Simulation summary

| Crystal | Space group | Case | Theory | Remark | Result |
|---|---|---|---|---|---|
| CH2C(O)CHC(CH)O* dissociation to CH2C(O)CHC(C)O* + H* at the (10-11) surface of ruthenium | - | - | r²SCAN+rVV10//rev-vdW-DF2 | the same calculation in rev-vdW-DF2 missed its lab check | activation energy from the adsorbed reactant 0.46 eV |
| monoclinic ZrO2 | P21/c, monoclinic | Cu_Zr, charge 0, spin 1/2, about C1 symmetry, nucleus: Zr with 7 O at 2.08 to 2.18 Å, 2.08 Å from the atom with the most spin | DD-PBE0 on HSE06 geometries | hardly checked against measurements for such a metal; the isotropic part is numerically unsure by about 3 MHz; the isotropic part lacks core polarization | isotropic hyperfine parameter a for zirconium-91 12.7 MHz |